Relaxed structures from a DFT study of an O vacancy near the interface of orthorhombic HfO2(100) on amorphous Al2O3

They can include metastable forms and reference structures, such as a clean host or a free molecule. Learned potentials proposed many of the starting structures, and made any amorphous part.

A periodic cell (Al54Hf50O180, charge -1, net moment 1 μB), relaxed in HSE06:
284
Lattice="11.2608 0 0 0.0512 11.2991 0 0 0 24.4026" pbc="T T T"
O 6.171 1.607 0.109
O 7.096 3.97 0.061
O 3.621 8.156 0.104
O 7.504 8.666 0.102
O 4.489 10.758 0.092
O 1.387 3.417 0.156
O 4.681 4.479 0.237
O 8.606 6.103 0.171
O 10.044 10.063 0.367
O 8.921 2.188 0.461
O 11.099 6.481 0.521
O 1.815 10.978 0.534
Hf 6.378 11.089 0.99
Hf 1.893 1.682 1.129
Hf 4.143 6.38 1.058
Hf 8.839 4.25 1.15
Hf 11.069 8.349 1.218
Hf 1.081 5.083 1.419
Hf 5.532 3.044 1.475
Hf 7.544 7.214 1.511
Hf 3.265 9.703 1.466
Hf 9.833 0.633 1.555
O 3.733 1.817 1.885
O 1.558 8.54 2.049
O 8.144 10.927 1.977
O 10.616 4.026 2.072
O 5.926 6.179 2.218
O 9.446 7.917 2.41
O 5.121 10.153 2.436
O 0.43 1.165 2.483
O 7.302 3.409 2.543
O 2.804 5.653 2.503
O 6.001 1.225 2.704
O 3.873 7.968 2.714
O 1.655 3.404 2.752
O 8.354 5.653 2.782
O 10.57 10.264 2.828
O 0.405 6.353 3.121
O 7.12 8.517 3.128
O 2.692 10.807 3.149
O 9.373 1.776 3.209
O 4.89 3.982 3.206
Hf 8.825 9.627 3.705
Hf 4.23 0.738 3.778
Hf 11.154 2.871 3.765
Hf 6.581 5.126 3.849
Hf 2.124 7.406 3.766
Hf 7.524 1.815 4.061
Hf 3.098 4.055 4.123
Hf 9.869 6.319 4.079
Hf 5.325 8.656 4.066
Hf 0.856 10.915 4.108
O 0.949 8.815 4.634
O 7.707 11.049 4.626
O 9.99 4.294 4.668
O 5.457 6.607 4.695
O 6.895 3.522 5.144
O 2.406 5.819 5.12
O 9.188 8.063 5.075
O 4.661 10.382 5.121
O 0.041 1.3 5.172
O 5.792 1.262 5.348
O 3.549 8.102 5.343
O 1.357 3.512 5.357
O 8.069 5.791 5.363
O 10.316 10.319 5.395
O 8.747 2.004 5.839
O 4.338 4.351 5.836
O 11.077 6.539 5.819
O 6.584 8.825 5.814
O 2.031 10.997 5.883
Hf 1.947 1.736 6.303
Hf 8.696 4.04 6.386
Hf 4.212 6.368 6.373
Hf 10.977 8.595 6.355
Hf 6.485 10.851 6.368
Hf 9.938 0.608 6.707
Hf 5.401 2.835 6.666
Hf 0.975 5.107 6.707
Hf 7.733 7.383 6.694
Hf 3.261 9.643 6.735
O 3.747 1.637 7.261
O 10.531 3.95 7.28
O 6.048 6.244 7.253
O 1.532 8.513 7.283
O 8.279 10.757 7.308
O 0.469 1.111 7.738
O 7.209 3.397 7.723
O 2.74 5.651 7.697
O 9.503 7.916 7.739
O 5.056 10.15 7.795
O 6.112 1.132 8.002
O 1.603 3.397 8.023
O 8.414 5.629 7.959
O 3.892 7.918 7.973
O 10.624 10.148 7.988
O 0.393 6.241 8.445
O 9.369 1.758 8.471
O 4.874 3.934 8.462
O 7.167 8.458 8.458
O 2.704 10.721 8.514
Hf 4.373 0.558 9.016
Hf 11.079 2.84 9
Hf 6.588 5.109 8.962
Hf 2.115 7.349 8.973
Hf 8.832 9.662 9.034
Hf 3.082 3.994 9.334
Hf 9.842 6.351 9.319
Hf 0.829 10.774 9.27
Hf 7.56 1.831 9.375
Hf 5.375 8.529 9.38
O 5.343 6.484 9.813
O 3.181 1.946 9.903
O 0.937 8.758 9.901
O 10.03 4.327 9.976
O 7.69 11.104 9.95
O 2.432 5.716 10.227
O 0.182 1.19 10.296
O 6.974 3.563 10.328
O 9.264 8.079 10.39
O 8.023 5.845 10.508
O 4.73 10.294 10.493
O 3.514 8.028 10.633
O 10.273 10.379 10.586
O 5.713 1.325 10.674
O 1.305 3.458 10.688
O 6.732 8.844 11.005
O 8.835 2.014 11.149
O 4.334 4.224 11.21
O 11.068 6.582 11.168
O 2.098 10.882 11.179
Hf 1.876 1.558 11.484
Hf 8.597 4.13 11.607
Hf 4.085 6.255 11.595
Hf 11.015 8.706 11.609
Hf 6.501 10.811 11.662
Hf 0.802 5.03 11.864
Hf 7.843 7.371 11.928
Hf 9.981 0.612 12.121
Hf 3.383 9.509 12.082
Hf 5.326 2.726 12.167
O 5.882 6.779 12.331
O 10.408 4.089 12.627
O 3.404 1.963 12.721
O 2.358 5.898 12.709
O 8.399 10.63 12.658
O 1.492 8.498 12.76
O 0.407 1.623 12.9
O 7.087 3.382 12.934
O 8.308 5.674 13.066
O 9.645 8.05 13.088
O 11.059 10.304 13.072
O 6.098 0.92 13.163
O 5.197 9.774 13.169
O 3.806 7.686 13.397
O 7.368 8.208 13.807
O 9.404 1.94 13.881
Al 10.934 2.953 13.914
O 1.368 3.857 13.874
Al 5.611 7.759 13.866
O 2.857 10.405 13.869
Al 2.104 7.138 14.012
Al 8.65 9.47 14.03
O 4.405 3.768 14.116
Al 2.883 2.875 14.151
Al 1.187 9.88 14.153
Al 7.902 2.71 14.321
O 0.317 6.341 14.434
Al 7.667 5.707 14.707
Al 10.14 7.323 14.695
Al 6.376 0.325 14.785
O 5.918 6.049 14.783
Al 4.203 9.915 14.968
Al 4.464 5.138 15.177
O 7.756 10.507 15.218
O 2.754 5.794 15.333
O 1.579 8.396 15.26
O 8.082 4.112 15.391
Al 0.974 4.938 15.371
O 10.002 9.015 15.36
O 6.977 1.8 15.453
O 2.325 2.104 15.528
O 5.246 8.486 15.466
O 10.779 3.837 15.564
O 0.768 10.943 15.597
O 8.894 6.572 15.703
O 5.052 11.287 15.768
Al 1.64 0.903 16.485
O 3.229 9.916 16.493
Al 10.973 9.925 16.547
Al 9.351 3.956 16.639
O 4.426 4.868 16.933
Al 2.208 8.618 16.913
Al 8.177 10.261 16.912
Al 6.09 8.112 16.972
Al 7.303 1.982 17.145
O 1.16 5.223 17.195
O 9.048 2.305 17.274
O 7.825 8.592 17.29
Al 2.912 5.653 17.446
O 6.626 6.432 17.415
O 9.772 10.846 17.407
Al 4.333 10.973 17.456
Al 8.532 6.855 17.627
O 7.26 0.291 17.711
O 0.452 1.37 17.735
O 3.094 7.371 17.74
O 2.784 0.656 17.825
O 0.725 9.154 17.78
O 6.424 3.211 17.859
Al 5.914 4.84 17.894
O 5.333 9.396 17.898
O 8.986 5.064 17.962
Al 10.051 1.165 18.232
O 10.289 7.155 18.224
Al 0.21 5.853 18.561
O 5.036 0.301 18.986
Al 1.636 1.104 19.141
O 3.102 5.349 19.272
Al 0.046 8.332 19.276
Al 6.871 0.125 19.427
O 1.214 6.999 19.453
Al 4.993 9.219 19.588
O 1.675 2.861 19.709
O 5.832 4.929 19.659
O 7.962 6.792 19.706
Al 3.053 7.24 19.732
O 10.165 2.143 19.759
O 10.819 4.755 19.77
O 4.983 7.477 19.84
O 3.216 9.194 19.815
O 8.773 0.208 19.935
Al 9.012 5.147 19.947
O 0.531 11.16 19.948
O 9.791 8.889 20.119
Al 3.048 3.892 20.22
O 6.79 1.636 20.339
O 4.436 2.839 20.319
O 8.086 3.715 20.3
Al 6.287 6.449 20.324
O 6.412 10.005 20.339
Al 4.425 1.088 20.426
Al 0.095 3.221 20.395
O 2.744 0.573 20.488
Al 6.252 3.382 20.483
Al 8.573 1.998 20.612
Al 10.221 10.568 20.642
Al 2.055 10.226 20.727
O 0.822 8.931 20.951
Al 8.877 7.688 21.137
O 9.287 5.989 21.564
O 3.028 7.173 21.776
O 4.981 0.319 21.945
O 2.514 4.304 21.909
O 7.713 8.705 22.021
O 0.228 2.771 22.1
O 6.395 6.246 22.058
Al 6.307 10.283 22.097
O 6.218 3.51 22.288
O 8.715 2.07 22.376
O 0.473 6.351 22.429
Al 0.28 8.106 22.393
O 2.773 10.089 22.401
O 10.261 10.57 22.389
O 5.279 8.88 22.527
Al 2.132 5.906 22.631
Al 3.582 8.542 22.789
Al 1.797 2.999 22.9
O 9.831 7.989 22.876
Al 3.636 0.164 23.103
Al 6.567 7.767 23.097
Al 10.028 6.004 23.296
O 2.736 1.627 23.396
Al 7.292 2.486 23.413
Al 10.153 2.485 23.398
Al 6.033 4.974 23.401
Al 8.806 9.575 23.394
O 7.402 10.857 23.387
O 10.009 4.229 23.772
O 0.82 8.934 23.812
Al 0.263 10.673 23.801
O 11.112 1.129 24.222
O 2.433 5.831 24.348
O 5.898 6.67 24.308

A periodic cell (Al54Hf50O180, charge -2), relaxed in HSE06:
284
Lattice="11.2608 0 0 0.0512 11.2991 0 0 0 24.4026" pbc="T T T"
O 6.166 1.599 0.078
O 7.091 3.968 0.059
O 3.604 8.15 0.112
O 7.519 8.628 0.115
O 4.499 10.719 0.081
O 1.382 3.409 0.154
O 4.664 4.474 0.208
O 8.598 6.085 0.209
O 10.048 10.041 0.375
O 8.903 2.175 0.461
O 11.097 6.475 0.514
O 1.817 10.974 0.522
Hf 6.381 11.1 0.976
Hf 1.897 1.686 1.142
Hf 4.116 6.366 1.064
Hf 8.81 4.241 1.197
Hf 11.05 8.322 1.247
Hf 1.088 5.078 1.434
Hf 5.528 3.044 1.455
Hf 7.485 7.155 1.55
Hf 3.242 9.706 1.469
Hf 9.834 0.622 1.554
O 3.759 1.749 1.812
O 8.145 10.914 1.958
O 10.612 4.043 2.072
O 1.547 8.558 2.069
O 5.849 6.064 2.256
O 9.412 7.905 2.414
O 0.435 1.153 2.484
O 7.272 3.401 2.538
O 2.772 5.725 2.488
O 5.072 10.235 2.462
O 6.042 1.21 2.66
O 1.676 3.416 2.743
O 3.878 8.011 2.724
O 8.287 5.644 2.818
O 10.546 10.253 2.838
O 0.377 6.377 3.117
O 7.073 8.555 3.073
O 2.667 10.864 3.143
O 9.378 1.777 3.186
O 4.805 3.789 3.218
Hf 4.305 0.693 3.709
Hf 8.79 9.616 3.696
Hf 11.155 2.879 3.756
Hf 2.127 7.382 3.764
Hf 6.393 5.081 3.989
Hf 7.547 1.83 4.05
Hf 9.822 6.288 4.078
Hf 5.322 8.72 4.085
Hf 0.836 10.881 4.113
Hf 3.086 3.925 4.299
O 9.934 4.283 4.645
O 0.939 8.81 4.628
O 7.682 11.064 4.611
O 5.536 6.785 4.711
O 0.101 1.276 5.139
O 6.987 3.468 5.141
O 9.169 8.052 5.063
O 4.657 10.415 5.135
O 2.445 5.788 5.16
O 5.73 1.307 5.278
O 1.182 3.548 5.315
O 3.528 8.138 5.345
O 8.023 5.783 5.402
O 10.31 10.309 5.399
O 4.78 4.603 5.571
O 8.796 1.974 5.834
O 11.078 6.527 5.811
O 6.615 8.901 5.823
O 2.05 11.034 5.846
Hf 2.005 1.835 6.304
Hf 10.977 8.575 6.346
Hf 8.676 4.023 6.389
Hf 4.233 6.439 6.358
Hf 6.49 10.913 6.374
Hf 5.146 2.829 6.591
Hf 9.98 0.606 6.707
Hf 0.999 5.105 6.711
Hf 7.724 7.409 6.684
Hf 3.25 9.7 6.742
O 3.734 1.443 7.289
O 10.521 3.965 7.299
O 6.04 6.334 7.304
O 1.531 8.523 7.271
O 8.29 10.777 7.302
O 2.784 5.66 7.698
O 9.506 7.93 7.729
O 0.492 1.123 7.754
O 7.265 3.413 7.795
O 5.08 10.148 7.802
O 6.107 1.153 7.977
O 1.598 3.4 8.02
O 8.406 5.668 7.966
O 3.889 7.947 7.978
O 10.637 10.151 7.988
O 4.845 3.937 8.381
O 0.404 6.257 8.443
O 9.382 1.736 8.482
O 7.185 8.482 8.474
O 2.708 10.663 8.555
Hf 6.599 5.104 8.934
Hf 4.392 0.533 9.031
Hf 11.065 2.841 8.991
Hf 2.121 7.372 8.966
Hf 8.836 9.682 9.021
Hf 7.544 1.867 9.338
Hf 3.076 4.018 9.32
Hf 9.843 6.361 9.303
Hf 0.829 10.791 9.267
Hf 5.387 8.519 9.368
O 5.332 6.475 9.822
O 3.188 1.954 9.884
O 0.938 8.766 9.905
O 7.689 11.117 9.938
O 10.026 4.339 9.979
O 2.419 5.733 10.225
O 0.18 1.198 10.316
O 6.916 3.57 10.37
O 9.269 8.087 10.385
O 8.02 5.845 10.505
O 4.745 10.278 10.509
O 3.513 8.033 10.641
O 10.276 10.388 10.584
O 5.719 1.32 10.659
O 1.31 3.47 10.677
O 6.739 8.845 11.016
O 8.833 2.035 11.145
O 4.317 4.23 11.188
O 11.066 6.592 11.17
O 2.114 10.896 11.192
Hf 1.896 1.576 11.472
Hf 8.601 4.137 11.603
Hf 4.09 6.261 11.589
Hf 11.018 8.714 11.601
Hf 6.524 10.817 11.649
Hf 0.807 5.043 11.85
Hf 7.85 7.373 11.92
Hf 9.998 0.632 12.099
Hf 5.359 2.747 12.122
Hf 3.395 9.519 12.081
O 5.886 6.779 12.336
O 10.417 4.1 12.625
O 3.427 1.982 12.704
O 2.359 5.907 12.71
O 8.412 10.64 12.651
O 1.493 8.507 12.764
O 0.422 1.636 12.896
O 7.095 3.398 12.944
O 6.115 0.934 13.148
O 8.322 5.682 13.068
O 9.652 8.058 13.088
O 11.061 10.316 13.071
O 5.209 9.783 13.19
O 3.811 7.695 13.405
O 7.378 8.214 13.805
O 9.414 1.949 13.879
Al 10.944 2.962 13.906
O 1.379 3.861 13.882
Al 5.621 7.769 13.865
O 2.864 10.409 13.873
Al 2.107 7.148 14.009
Al 8.661 9.479 14.018
Al 2.902 2.882 14.139
O 4.411 3.791 14.109
Al 1.192 9.886 14.144
Al 7.907 2.708 14.319
O 0.32 6.348 14.441
Al 7.672 5.706 14.702
Al 10.139 7.326 14.691
Al 6.378 0.324 14.767
O 5.928 6.057 14.79
Al 4.214 9.912 14.963
Al 4.47 5.15 15.176
O 7.764 10.511 15.212
O 2.758 5.804 15.341
O 1.58 8.402 15.263
O 8.084 4.112 15.391
Al 0.979 4.943 15.368
O 10.004 9.017 15.363
O 6.984 1.794 15.451
O 2.356 2.093 15.515
O 5.257 8.485 15.471
O 10.784 3.841 15.563
O 0.776 10.944 15.598
O 8.898 6.57 15.704
O 5.065 11.284 15.769
Al 1.657 0.903 16.474
O 3.24 9.911 16.493
Al 10.984 9.921 16.545
Al 9.355 3.958 16.634
O 4.434 4.874 16.934
Al 2.214 8.616 16.914
Al 8.186 10.261 16.904
Al 6.101 8.11 16.973
Al 7.307 1.977 17.142
O 1.162 5.218 17.197
O 9.053 2.305 17.266
O 7.834 8.592 17.291
Al 2.914 5.652 17.444
O 6.636 6.432 17.422
O 9.782 10.847 17.406
Al 4.343 10.967 17.455
Al 8.538 6.851 17.625
O 7.271 0.287 17.716
O 0.467 1.373 17.725
O 3.093 7.368 17.746
O 2.793 0.651 17.821
O 0.729 9.148 17.783
O 6.429 3.21 17.853
Al 5.92 4.839 17.898
O 5.338 9.387 17.903
O 8.991 5.061 17.963
Al 10.066 1.169 18.213
O 10.291 7.15 18.227
Al 0.208 5.843 18.563
O 5.042 0.295 18.984
Al 1.641 1.092 19.137
O 3.103 5.338 19.271
Al 0.048 8.325 19.282
Al 6.876 0.111 19.433
O 1.213 6.987 19.456
Al 4.991 9.205 19.59
O 1.672 2.848 19.708
O 5.838 4.923 19.665
O 7.96 6.78 19.722
Al 3.051 7.23 19.739
O 10.165 2.124 19.751
O 10.817 4.744 19.772
O 4.982 7.464 19.845
O 3.214 9.183 19.815
O 0.53 11.148 19.943
O 8.763 0.188 19.96
Al 9.01 5.139 19.959
O 9.791 8.874 20.127
Al 3.045 3.88 20.219
O 6.787 1.627 20.337
O 4.436 2.829 20.318
O 8.091 3.699 20.293
Al 6.286 6.442 20.344
O 6.407 9.991 20.342
Al 4.43 1.076 20.429
Al 0.092 3.207 20.397
O 2.747 0.559 20.48
Al 6.255 3.373 20.485
Al 8.573 1.98 20.614
Al 2.054 10.215 20.73
Al 10.22 10.556 20.651
O 0.822 8.919 20.958
Al 8.879 7.675 21.155
O 9.276 5.97 21.58
O 3.025 7.163 21.776
O 4.981 0.299 21.945
O 2.505 4.293 21.902
O 7.705 8.689 22.026
O 0.221 2.764 22.101
O 6.374 6.24 22.081
Al 6.307 10.259 22.103
O 6.227 3.506 22.284
O 8.72 2.06 22.374
O 0.465 6.341 22.423
Al 0.275 8.096 22.406
O 2.773 10.077 22.399
O 10.271 10.552 22.396
O 5.278 8.858 22.535
Al 2.123 5.895 22.625
Al 3.578 8.531 22.798
Al 1.792 2.989 22.902
O 9.824 7.974 22.878
Al 3.636 0.151 23.11
Al 6.572 7.758 23.128
Al 10.02 5.986 23.323
O 2.734 1.616 23.381
Al 7.307 2.489 23.418
Al 10.148 2.482 23.411
Al 6.023 4.964 23.407
Al 8.801 9.545 23.42
O 7.402 10.831 23.393
O 9.99 4.216 23.786
O 0.818 8.916 23.826
Al 0.263 10.656 23.811
O 11.101 1.117 24.224
O 2.425 5.814 24.336
O 5.91 6.667 24.351
